rev-vdW-DF2 gives atomic H adsorbed on Si-terminated NiSi2(111) precovered with 2.6 Si per nm² (1.15 nm² cell) a d_min(H–Si), adsorbate H to surface Si of 1.50 Å.
CCSD(T)//ωB97X-D3(BJ) predicts that the gas-phase dissociative electron attachment e⁻ + SiCl3(OSiMe3) → SiCl3⁻ + OSiMe3 (remark: not checked against measurements) has a 0 K thermochemical threshold energy of 3.10 eV.
r2SCAN-D4/SMD//B3LYP-D4 with no outer waters and a literature proton hydration energy gives the aqueous equilibrium [Zr(C2O4)2(H2O)4] ⇌ [Zr(C2O4)2(OH)(H2O)3]⁻ + H⁺ (ligand, in any protonation state: oxalate) (remark: the same calculation in ωB97M-V/SMD missed its lab check; the method's mean absolute error on like measurements is 4.0 log units) an ionisation constant pKa at 25 °C of 0.8.
PBEsol (partly with r2SCAN force constants) + T-matrix gives Al substituting for In in zinc-blende indium(III) arsenide [F-43m, No. 216] (neutral) (remark: not checked against measurements; the host's gap nearly or wholly closes in this functional) a lowest-lying phonon scattering resonance frequency, phase-shift derived, sharp or broad of 1.8 THz.
PBEsol ΔSCF on r2SCAN+rVV10 geometries gives an F atom (bonded to 2 Zn of the surface) of reacted MoF6 (split into F5MoO (with O from the slab, on Zn) and F (on Zn)) on fluorinated wurtzite ZnO(10-10), with 11.9 F per nm² (coverage 0.75 per nm²) (remark: not checked against measurements; the surface is metastable, as it has a lower form; other products may be lower) a F 1s XPS chemical shift referenced to the F atom bonded to Mo in the free MoF6 molecule of -1.43 eV.
rev-vdW-DF2 predicts that the band of the rock of CH3 bonded to Si (the highest in wavenumber of 3 such; 3 modes per cell) at the reacting site before the step O-SiMe3* + WF6 → O-WF5* + SiMe3F (earlier: SiMe3(NMe2) binds at O-H and loses NMe2 as HNMe2) on α-cristobalite SiO2(101) with a single-silanol density of 4.9 nm⁻² (1.6 nm² cell) (remark: not checked against measurements) has an absolute IR intensity A per cell (E-field perpendicular to the surface) of 17 km/mol.
LAK on r2SCAN geometries gives an In atom (with a share of the trapped electrons; neighbours O at 2.04, 2.19 and 2.51 Å; nearest metal In at 2.88 Å; 2.97 Å from the defect) at an O vacancy holding one H (charge -1; as H on metal; the missing O was bonded to 3 In; nearest metals In at 1.8 Å, In at 2.0 Å, In at 3.0 Å, In at 3.5 Å and Zn at 3.5 Å) in amorphous In-Zn oxide (In:Zn = 2:1) (remark: such values missed their lab check, which had only other elements; a learned potential made the glass; it may ionize in a larger cell; metals trap two of the electrons, and in HSE06 such forms are almost never as stable as charge +1; includes a lasting rearrangement of the glass) a C_Q (e²qQ/h) of ¹¹⁵In of -507 MHz and a quadrupolar asymmetry parameter ηQ of 0.79.
rev-vdW-DF2//r2SCAN+rVV10 gives the reaction Si-H* + InCl3 → Si-InCl2* + HCl (ligand exchange on a hydrogen-ended surface) on Si(100)-(2×1) with a monolayer of hydrogen (one H on every dimerized Si) (1.18 nm² cell) (remark: not checked against measurements) an E(pre-reaction complex) − E(surface) − E(gas-phase reactant) of -0.69 eV.
HSE06 on r2SCAN geometries predicts that an O atom (bonded to 1 Ga and 3 Zn; 3.61 Å from the defect) at an O vacancy holding two H (charge +2; as one H on metal and a hydroxyl; the missing O was bonded to 1 Ga and 3 Zn; nearest metals Ga at 1.7 Å, Zn at 2.1 Å, Zn at 2.1 Å, Zn at 2.3 Å and Zn at 3.4 Å) in amorphous Ga-Zn oxide (Ga:Zn = 1:5) (remark: such values missed their lab check; a learned potential made the glass) has a ¹⁷O quadrupolar coupling constant C_Q of 1.73 MHz.
HSE06 on r2SCAN geometries gives an O atom (bonded to 1 In and 2 Ga; 2.65 Å from the defect) (the higher in coupling of 2 such) at interstitial H (charge -1; as H on metal; nearest metals Ga at 1.6 Å, In at 2.0 Å, In at 3.3 Å, Ga at 3.4 Å and Ga at 3.5 Å) in amorphous In-Ga mixed oxide with a molar In-to-Ga ratio of 1:5 (remark: such values missed their lab check; a learned potential made the glass; usually not the lowest form at this charge) a ¹⁷O quadrupolar coupling constant C_Q of -3.58 MHz.
r²SCAN gives an O atom (bonded to 2 Ga and 1 Zn; 2.75 Å from the defect) at interstitial H (charge +1; as a hydroxyl; nearest metals Zn at 2.2 Å, Ga at 2.3 Å, Zn at 2.4 Å, Zn at 2.6 Å and Ga at 2.6 Å) in amorphous Ga-Zn mixed oxide with a molar Ga-to-Zn ratio of 1:1 (remark: not checked against measurements; a learned potential made the glass; without the cell's charged background, about 0.2 eV higher per unit of positive charge; with the core hole its sign may differ) an initial-state ΔBE(O 1s) vs. the O mean in the defect-free film of -0.21 eV and an initial-state O 1s core-level binding energy shift relative to the same atom in the defect-free structure of -0.01 eV.
r2SCAN+rVV10 gives perovskite CaTiO3 with 1 La for Ca and 1 Na for Ca in 8 formula units (lowest arrangement found, stress-free, space group Pm, pseudocubic axes a ≤ b ≤ c) (remark: this method missed its lab check; the perovskite cell's tilts and polarity may come from its cation order; the cell is polar, so this may be a frozen ferroelectric's response; its force constants are noisier than usual) a soft-mode frequency (E ∥ a) of 69 cm⁻¹, a frequency of the soft mode polarized along b of 101 cm⁻¹, a soft TO mode frequency for E ∥ c of 132 cm⁻¹, a soft-mode dielectric strength normalised to the sum over all polar phonons (E ∥ a) of 0.70, a soft-mode fraction of the ionic dielectric tensor component ε_ion,bb of 0.29 and a soft-mode fraction of the ionic dielectric constant along c of 0.14.
DD-PBE0 on HSE06 geometries predicts that F substituting for O adjacent to P substituting for Si in zircon (ZrSiO4) (charge +1, spin 1/2, about Cs symmetry, nucleus: Si with 4 O at 1.63 to 1.65 Å, 2.72 Å from the atom with the most spin) (remark: this charge is never the stable one) has a net spin within the atom's Voronoi cell of 0.021 electrons.
r2SCAN ΔSCF on r2SCAN+rVV10 geometries gives an S atom (bonded to H and C, and to Zr of the surface; donating an H bond to O) of intact adsorbed HexSH on hydroxylated m-ZrO2(-111) at a bridging OH coverage of 4.5 nm⁻² (coverage 0.75 per nm²) (remark: its lab check passed, but had no case like this; at best metastable, as a reacted form is lower) a S 2p3/2 BE (vs. E_vac of the adsorbate-free surface, one-point calibration to experiment) of 168.28 eV.
harmonic transition-state theory on r2SCAN+rVV10//rev-vdW-DF2 gives the reaction HfI4* + Si* → HfI3* + SiI* on Si-terminated HfSi(210) (axes b < c < a) (remark: the same calculation in rev-vdW-DF2 missed its lab check on barriers) a common logarithm of the rate constant of the forward reaction in s⁻¹ per site, at 200 °C and unit coverages of 5.4, a common logarithm of the rate constant of the forward reaction in s⁻¹ per site, at 300 °C and unit coverages of 6.5, a common logarithm of the rate constant of the forward reaction in s⁻¹ per site, at 400 °C and unit coverages of 7.4 and a log10 kb (s⁻¹ per site, unit coverages) at 300 °C of 10.8.
RPBE ΔSCF on r2SCAN+rVV10 geometries predicts that a C atom (bonded to 3 H and N; one of 4 alike) of intact adsorbed Hf(NEtMe)4 on bare NiSi(010), in the setting Pnma, whose b is the shortest axis (coverage 0.44 per nm²) (remark: its lab check passed, but had no case like this; the thin slab distorts; the surface is metastable, as it has a lower form; a charge-transfer final state, so the main line may lie higher) has a C 1s core-level binding energy relative to EF (calibrated against one experimental peak) of 286.32 eV.
HSE06//r2SCAN+rVV10 gives the removal of one surface atom as GeS(g) on Ge(100)-p(2×2) + 1.6 S/nm², adsorbed on the bare buckled-dimer surface (1.28 nm² cell) (remark: not checked against measurements; a rebuilt layer, which a real surface needn't reach; an upper bound) a minimum removal energy over the sites sampled, any ligands coming from the surface of 1.62 eV.
LAK on r2SCAN geometries gives an In atom (bonded to 6 O; 3.39 Å from the defect) at an O vacancy with one H 3.5 Å away (charge -1; as H on metal; the missing O was bonded to 1 In and 2 Ga; the metals nearest to the vacant site are In at 1.5 Å, Ga at 1.7 Å, In at 2.6 Å, Ga at 2.9 Å and Ga at 3.2 Å) in amorphous 1:2:1 indium-gallium-zinc oxide (remark: such values missed their lab check, which had only other elements; a learned potential made the glass; metals trap two of the electrons, and in HSE06 such forms are almost never as stable as charge +1) a C_Q (e²qQ/h) of ¹¹⁵In of 234 MHz.
RPBE//rev-vdW-DF2 gives OOH adsorbed on Ir(111) precovered with 9.7 O per nm² (1.03 nm² cell) (remark: the same calculation in rev-vdW-DF2 missed its lab check on clean surfaces; the layer rearranges into a higher form than its reference, and a lower one may exist; the search may have missed a lower arrangement of the layer) an energy of formation from H2O(g) and H2(g) of 4.31 eV.
rev-vdW-DF2 predicts that Co(CH2CHCH2)(CO)2 adsorbed on Co/Si-terminated CoSi2(110) has a longest carbon-oxygen bond length in the adsorbate of 1.17 Å.
r²SCAN predicts that a Ga DB (N_3 back-bonds) with added O, Si3N4 on polar Al0.25Ga0.75N, near-interface (0.6 Å into the Al0.25Ga0.75N from interface 1, the metal face, (0001), of Al0.25Ga0.75N against Si3N4) (remark: one site in one model; the defect moves or rebonds away from this site; the site was built around H, so may be tight; a lower structure may be missing; the passivant also bonds to other atoms; not checked against measurements) has an energy gain on capture of a free O atom (positive if bound) without change of the charge state -1 of 7.36 eV and a binding energy relative to an isolated O atom with the Fermi level at the conduction band minimum of Al0.25Ga0.75N (positive = bound) of 7.36 eV.
PW6B95-D3(BJ)//ωB97X-D3(BJ) predicts that the prereaction complex for the ligand exchange MoH2(O)Cl2(g) + AlH3(g) → MoH3(O)Cl(g) + AlH2Cl(g) (singlet) (remark: not checked against measurements) has a ΔH(298 K) relative to separated reactants of -115.3 kJ mol⁻¹.
RPBE//rev-vdW-DF2 predicts that the reaction SiF2I* → SiF2* + I* on Si-terminated ZrSi2(021) (axes c < a < b) (remark: not checked against measurements) has a reaction energy with each species adsorbed separately of -0.83 eV.
optB88-vdW//rev-vdW-DF2 predicts that the reaction SiH2I2* → SiHI2* + H* on Ni-terminated δ-Ni2Si(100) (b < a < c) with 22.9 Ni per nm² preadsorbed (1.05 nm² cell) (remark: the same calculation in rev-vdW-DF2 missed its lab check on clean surfaces' barriers; the saddle is mainly another motion than the bond's breaking; further bonds break past the saddle) has a transition-state energy relative to the gas-phase reactant of -1.54 eV.
r2SCAN+rVV10 with HSE06 band edges gives the Mg interstitial in Al4Sb3As [P-43m, No. 215] (an ordered alloy) (remark: a lower state may be missing; the guest may have taken a host atom's site) an E_ZPL (hole capture, initial charge 0) of 0.94 eV, a reorganisation energy λ for hole capture by a centre of charge 0 of 0.31 eV and a free-to-bound emission linewidth at 300 K (hole capture in charge state 0) of 0.30 eV.
G0W0@ωB97X-D3(BJ)//ωB97X-D3(BJ) gives gaseous GaCl(NEt2) (name: chloro(diethylamido)gallium) (remark: not checked against measurements) a BE of occupied level 1 (levels counted from the highest, degeneracies grouped) of 8.3 eV, a BE of occupied level 2 (levels counted from the highest, degeneracies grouped) of 8.6 eV, a BE of occupied level 3 (levels counted from the highest, degeneracies grouped) of 11.3 eV, a BE of occupied level 4 (levels counted from the highest, degeneracies grouped) of 11.5 eV, a BE of occupied level 5 (levels counted from the highest, degeneracies grouped) of 11.5 eV and a BE of occupied level 6 (levels counted from the highest, degeneracies grouped) of 11.9 eV.
RPBE on rescaled rev-vdW-DF2 geometries predicts that inward diffusion of N at the Co/Si-terminated CoSi(100) surface (1.3 N atoms/nm², from its most stable site on the surface to that up to 2.15 Å deep) (remark: not checked against measurements) has a ZPE-uncorrected overall barrier of 2.22 eV.
r²SCAN gives Ga on Mg's site next to a vacancy of Mg in MgO [Fm-3m] (charge -1, atom: O with 1 Ga at 1.96 Å and 4 Mg at 2.00 to 2.15 Å, 2.0 Å from the defect) a net Bader charge on O in the ground state of -1.54 e and a Bader charge difference Δq of O (defective minus pristine crystal) of 0.13 e.
rev-vdW-DF2 predicts that an ordered monolayer of the phosphonic acid C11H26NO3P (R-PO(OH)2 → RPO3H* + ½ H2, R = 11-aminoundecyl) on pristine (100) facet of Cu (4.51 molecules per nm², 2 per cell) (remark: not checked against measurements) has an energy of reaction per attached molecule starting from the unfunctionalised substrate and the gas (negative if downhill) of -2.68 eV, a monolayer formation energy per unit area from the uncoated surface and the gas (negative if favourable) of -12.1 eV/nm² and a φ (uncoated substrate) of 4.81 eV.
HSE06-D3(BJ)//r2SCAN+rVV10 predicts that the reaction Ge(hfac)4* + 4 H* (on O) → Ge vacancy holding 4 H + Ge(hfac)4(g) at a top Ge atom (originally bonded to 5 O) on bare rutile GeO2(110) (1.43 nm² cell) (remark: not checked against measurements; a state may be metastable; crowded by its periodic images; sensitive to the slab's thickness) has an energy to desorb the etch product of 1.92 eV.
optB88-vdW on rev-vdW-DF2 geometries gives an ordered monolayer of the carboxylic acid C7HF5O2 (R-COOH → RCOO* + H*, R = pentafluorophenyl, H* on a surface anion) on bare monoclinic WO3(001) (3.69 molecules per nm², 2 per cell) (remark: not checked against measurements; protons moved, so the layer isn't quite the equation's product) an energy of reaction per attached molecule starting from the unfunctionalised substrate and the gas (negative if downhill) of -1.76 eV.
r²SCAN predicts that a freestanding [010]-oriented nanowire, 1.36 nm in diameter, of PdSi (palladium monosilicide) [Pnma, No. 62] (34 atoms per repeat, as Pd17Si17, 300 K, current along the wire) (remark: not checked against measurements) has a ballistic conductance of 7.60 G₀, a specific ballistic conductance Gb/A of 0.404 ×10¹⁵ S/m², a ballistic conductance per area normalized to the bulk value of 0.822 and a bulk-normalized conductivity (CRTA, same τ as bulk) of 0.470.